DFT results

With MS2, we obtain for marcasite-type RuAs$_2$ (+2.4% biaxial strain parallel to (001)) a calculated smallest direct gap of 0.997 eV.
With revPBE+D3(BJ), we obtain for wurtzite ZnSe [P6$_3$mc, #186] a calculated smallest direct gap of 1.483 eV. Experimentally, ZnSe (P63mc) has a band gap of 2.8 eV (wurtzite).
Calculations on Sn$_2$S$_3$Se [Cm, #8] (-0.75% biaxial strain parallel to (100)) with HSE06@PBE yield a calculated smallest direct gap of 1.878 eV.
With HSE06@PBE, we obtain for Cs$_2$RbBiF$_6$ [Fm$\bar{3}$m, #225] (same cell size and shape as Cs$_2$RbYF$_6$) a calculated smallest direct gap of 6.305 eV.